DFT results

When a P atom (in Cl2P; bonded to 2 Cl, and to 2 Si of the surface) of reacted PCl3 (split into Cl2P (on Ni and Si) and Cl (on Si)) on clean (010) face of orthorhombic NiSi (Pnma, shortest axis b) (adsorption density 0.89 nm⁻²) is calculated with r2SCAN ΔSCF on r2SCAN+rVV10 geometries (remark: not checked against measurements; the thin slab distorts; the surface is metastable, as it has a lower form; other products may be lower), the P 2p3/2 binding energy shift relative to P bonded to 3 Cl in gas-phase PCl₃, with the work function of the adsorbate-free surface added is -3.93 eV, the P 2p3/2 BE shift due to initial-state effects, relative to P with bonds to 3 Cl in PCl₃ vapor, with the adsorbate-free surface's WF added is -0.34 eV and the screening contribution to the P 2p3/2 binding energy shift with respect to P bound to 3 Cl in gaseous PCl₃, with the work function of the adsorbate-free surface added is -3.59 eV.
We ran RPBE ΔSCF on r2SCAN+rVV10 geometries on a P atom (bonded to 3 Cl, and to Ni of the surface) of intact adsorbed PCl3 on pristine NiAl (110) facet (adsorption density 1.08 nm⁻²) (remark: not checked against measurements; at best metastable, as a reacted form is lower) and found that its P 2p3/2 binding energy shift relative to P bonded to 3 Cl in gas-phase PCl₃, with the work function of the adsorbate-free surface added is -2.99 eV.
We ran r2SCAN ΔSCF on r2SCAN+rVV10 geometries on a P atom (bonded to 3 Rh of the surface) of reacted PCl3 (split into P (on Rh) and 3 × Cl (on Rh)) on uncovered (111) face of rhodium (adsorption density 1.01 nm⁻²) (remark: not checked against measurements; other products may be lower) and found that its P 2p3/2 binding energy shift relative to P bonded to 3 Cl in gas-phase PCl₃, with the work function of the adsorbate-free surface added is -6.22 eV, its P 2p3/2 BE shift due to initial-state effects, relative to P with bonds to 3 Cl in PCl₃ vapor, with the adsorbate-free surface's WF added is -2.36 eV and its screening contribution to the P 2p3/2 binding energy shift with respect to P bound to 3 Cl in gaseous PCl₃, with the work function of the adsorbate-free surface added is -3.86 eV.
We ran r2SCAN ΔSCF on r2SCAN+rVV10 geometries on a P atom (bonded to 3 Cl, and to Cu of the surface) of intact adsorbed PCl3 on bare Cu(111) (coverage 1.14 per nm²) (remark: not checked against measurements; at best metastable, as a reacted form is lower) and found that its P 2p3/2 binding energy shift relative to P bonded to 3 Cl in gas-phase PCl₃, with the work function of the adsorbate-free surface added is -2.62 eV, its P 2p3/2 BE shift due to initial-state effects, relative to P with bonds to 3 Cl in PCl₃ vapor, with the adsorbate-free surface's WF added is 0.84 eV and its screening contribution to the P 2p3/2 binding energy shift with respect to P bound to 3 Cl in gaseous PCl₃, with the work function of the adsorbate-free surface added is -3.46 eV.
When a P atom (in HP; bonded to H, and to 4 W of the surface) of reacted PH3 (split into HP (on W) and 2 × H (on W)) on uncovered (110) face of tungsten (adsorption density 0.88 nm⁻²) is calculated with r2SCAN ΔSCF on r2SCAN+rVV10 geometries (remark: not checked against measurements; other products may be lower), the P 2p3/2 binding energy shift relative to P bonded to 3 H in gas-phase PH₃, with the work function of the adsorbate-free surface added is -2.92 eV, the P 2p3/2 BE shift due to initial-state effects, relative to P with bonds to 3 H in PH₃ vapor, with the adsorbate-free surface's WF added is 1.19 eV and the screening contribution to the P 2p3/2 binding energy shift with respect to P bound to 3 H in gaseous PH₃, with the work function of the adsorbate-free surface added is -4.11 eV.
We ran r2SCAN ΔSCF on r2SCAN+rVV10 geometries on a P atom (in Cl2P; bonded to 2 Cl, and to O of the surface) of reacted PCl3 (split into Cl2P (on O) and HCl (with H from the slab, with no bond to the surface)) on OH-terminated amorphous Al₂O₃ (7.2 OH nm⁻²) (adsorption density 0.90 nm⁻²) (remark: not checked against measurements; one small patch, and a learned potential made the glass; the surface is metastable, as it has a lower form; other products may be lower) and found that its P 2p3/2 BE shift from P with 3 bonded Cl neighbors in PCl₃ vapor is -1.83 eV, its initial-state part of BE(P 2p3/2) − BE(2p3/2 of P bonded to 3 Cl in PCl₃ gas) is -1.04 eV and its final-state effect on the P 2p3/2 core-electron binding energy shift from P bonded to 3 Cl in gaseous PCl₃ is -0.79 eV.
When a P atom (bonded to 3 Ru of the surface) of reacted PH3 (split into P (on Ru) and 3 × H (on Ru)) on uncovered (0001) face of ruthenium (adsorption density 0.99 nm⁻²) is calculated with RPBE ΔSCF on r2SCAN+rVV10 geometries (remark: not checked against measurements; other products may be lower), the P 2p3/2 binding energy shift relative to P bonded to 3 H in gas-phase PH₃, with the work function of the adsorbate-free surface added is -3.89 eV.
When a P atom (bonded to 3 H, and to Co of the surface) of intact adsorbed PH3 on clean Si-Co-Si trilayer-terminated CoSi₂(111) (adsorption density 0.91 nm⁻²) is calculated with RPBE ΔSCF on r2SCAN+rVV10 geometries (remark: not checked against measurements), the P 2p3/2 binding energy shift relative to P bonded to 3 H in gas-phase PH₃, with the work function of the adsorbate-free surface added is -1.23 eV.